First-principles data

DFT (r2SCAN) run on trigonal PdZn2F6 in #162 finished: root-mean-square displacement of Zn along one axis at 298 K = 0.091 Å, root-mean-square displacement of Pd along one axis at 298 K = 0.078 Å, root-mean-square displacement of F along one axis at 298 K = 0.107 Å
DFT (r2SCAN) run on tetragonal Bi2SmO4I in #123 finished: root-mean-square displacement of Sm along one axis at 298 K = 0.078 Å, root-mean-square displacement of Bi along one axis at 298 K = 0.078 Å, root-mean-square displacement of O along one axis at 298 K = 0.086 Å, root-mean-square displacement of I along one axis at 298 K = 0.118 Å